[HSE03] CuCs5Sb2 (space group R-3m), (11-20) surface, 6.3 Å thick film: theoretical direct band gap = 0.428 eV
[r2SCAN] calcium difluoride (CaF2) (space group Fm-3m), titanium atom occupying a calcium lattice site (Ti_Ca), 1 of 16 replaced: substitution energy E_sub = 3.2 eV